Ga2In8Cd4CuAg5Li4S24 in #81 was studied in r²SCAN, where its B_0 equals 53 GPa.

Co13Ni3 in Amm2 was studied in r²SCAN, where its B_0 equals 226 GPa.

Ga2FeS4 in #82 was studied in r²SCAN, where its B_0 equals 48 GPa.

Pt3Ta2Se4S4 in #55 was studied in r2SCAN+rVV10, where its B_0 equals 35 GPa.

MoV2TiO10 in #4 was studied in r2SCAN+rVV10, where its B_0 equals 45 GPa.

Ca4Ag4Bi4Ge4O3H3Se14Cl in #2 was studied in r2SCAN+rVV10, where its B_0 equals 43 GPa.

SnGe2O4 in P42/mbc was studied in r²SCAN, where its B_0 equals 74 GPa.

Within r²SCAN, AlGa16Os6Sc6 in #225 is found to have a B_0 of 124 GPa.

Within r2SCAN+U, Na3Li3Cr2F12 in Ia-3d is found to have a B_0 of 50 GPa.

AlMg2LiTeSe3 in #164 was studied in r2SCAN+rVV10, where its B_0 equals 39 GPa.

NbTeBr in #12 was studied in r2SCAN+D4, where its B_0 equals 30 GPa.

Within r²SCAN, Heusler Ni2LiGe is found to have a B_0 of 148 GPa.